When GaAl₅Cu₂Ir₈ (Amm2, #38) is calculated with HSE06, the calculated band gap is 0.0 eV.

When a substitutional Pb impurity at the Ni site in γ′-AlNi₃ (Pm3̄m, #221) (1 in 24) is calculated with HSEsol (remark: doubtful: the cell isn't fully relaxed), the density of states within about 0.4 eV of the Fermi level is 0.294 states/eV per atom, the spin polarisation near the Fermi level is -19.34 %, the net spin moment of the cell is 6.086 μB and the largest spin moment on one atom is 0.622 μB.

When a neutral vacant Zn site (site 3 of 3) in Zn₃Mg₂Se₃Te₂ (Cm, #8) (30-atom cell) is calculated with HSE06 (remark: doubtful), the net spin moment of the cell is 0.000 μB.

We ran HISS on the (101̄0) surface plane of BiInO₂ (R3̄m, #166) (8.7 Å film) and found that its density of states within about 0.2 eV of the Fermi level is 0.148 states/eV per atom.

When Al3GaN3P (Pm) is calculated with LDA, the calculated band gap is 0.4 eV.

When the (101̄1) surface plane of Sn₂Ag₄Se₅ (R3̄m, #166) (7.2 Å film) is calculated with HISS, the calculated band gap is 0.0 eV.

We ran LAK on SnHgS (P3m1, #156) and found that its mean electron mass is 0.26 m_e.

We ran r2SCAN on the (101̄0) surface plane of CoFe₂ (P3̄m1, #164) (13.7 Å film) and found that its density of states within about 0.2 eV of the Fermi level is 0.425 states/eV per atom, its spin polarisation near the Fermi level is -38.25 % and its largest spin moment on one atom is 3.133 μB.

We ran r2SCAN on the (101̄0) surface plane of InRhLa (P6̄2m, #189) (13.1 Å film) and found that its surface energy is 1.1 J/m2.

We ran BEEF-vdW on a substitutional Zn impurity at the Al site in AlSc₃O (Pm3̄m, #221) (1 in 8) (remark: doubtful: it includes the strain energy of another functional's geometry) and found that its substitution energy is 0.2 eV.

We ran r2SCAN on a substitutional Pb impurity at the Tl site in Tl₂CaO₄ (Cmcm, #63) (1 in 12) and found that its lattice constant a is 3.336 Å, its lattice constant b is 11.08 Å, its lattice constant c is 10.57 Å, its mean distance from the doped site to its 6 nearest neighbours is 2.236 Å and its change in volume per atom is 0.749 %.

When Al₃Co₂ (R3̄m, #166) is calculated with HSE06, the density of states within about 0.2 eV of the Fermi level is 0.355 states/eV per atom, the spin polarisation near the Fermi level is -32.14 % and the largest spin moment on one atom is 1.729 μB.

We ran PBEsol on a substitutional I impurity at the Te site in Zn₃BeTe₄ (I4̄2m, #121) (1 in 16) and found that its calculated widest gap near the Fermi level is 1.629 eV and its calculated gap between filled and empty levels is 0.000 eV.

We ran r2SCAN on the (100) surface plane of InCuAuPt (I4̄m2, #119) (6.0 Å film) and found that its mean distance to the nearest neighbour is 2.705 Å, its distance between the film's outermost nuclei is 4.749 Å and its shortest distance between two atoms is 2.627 Å.

When a neutral Ta vacancy in TaIrSi (Pnma) (24-atom cell, from the pure elements) is calculated with r2SCAN+D3(BJ)-ATM (remark: doubtful: it includes the strain energy of another functional's geometry), the defect formation energy is 3.2 eV.

We ran PBEsol on Pb₃GeO₈ (P2, #3) and found that its bulk modulus is 141 GPa.